DFT results

Q: What does DFT (PBEsol) give for CdZn2Mg3S3Se3 [Cm, #8]?
A: The ΔH_f is -0.97 eV/atom.

Q: What does WC give for Zr2Hf2C3N [I4/mmm] (remark: doubtful: it includes the strain energy of another functional's geometry)?
A: The ΔH_f is -1.36 eV/atom.

Q: What does WC give for Au2CaO4 [I4_1/a, #88] (remark: doubtful: it includes the strain energy of another functional's geometry)?
A: The ΔH_f is -1.15 eV/atom.

Task: estimate the DFT (PBEsol) result for Sn3Si7C2 [Cm, #8].
Answer: ΔH_f 0.31 eV/atom

Q: What does r2SCAN+D3(BJ) give for a sheet of MgSn2O3 [Cmme] (1 layer)?
A: The ΔH_f is -1.66 eV/atom.

Q: What does MACE-MPA-0 (machine-learned potential) give for a sheet of LaOBiSeS?
A: The ΔH_f is -1.81 eV/atom.

Task: estimate the rev-vdW-DF2 result for a sheet of CoSb2Te4 [R-3m, #166] (number of layers: 1).
Answer: ΔH_f 0.03 eV/atom

Q: What does PBE+D3(BJ) give for AlGa5Sb6 [Cm, #8] (remark: doubtful: it includes the strain energy of another functional's geometry)?
A: The ΔH_f is -0.11 eV/atom.

Q: What does DFT-LDA give for NbS2 [P63/mmc] (remark: doubtful: it includes the strain energy of another functional's geometry)?
A: The ΔH_f is -1.26 eV/atom.
When NbS2 (phase not stated) is measured, the formation enthalpy is -356 kJ/mol (298.15 K).

Task: estimate the PET-OMAD-S (machine-learned potential) result for Pt4GeSi [C2/m].
Answer: ΔH_f -0.57 eV/atom

Q: What does MACE-MPA-0 (machine-learned potential) give for Ga3AlZnCdO8 [Cm, #8]?
A: The ΔH_f is -1.94 eV/atom.

Q: What does SevenNet-l3i5 (machine-learned potential) give for a sheet of MoTaW2Se8?
A: The ΔH_f is -0.66 eV/atom.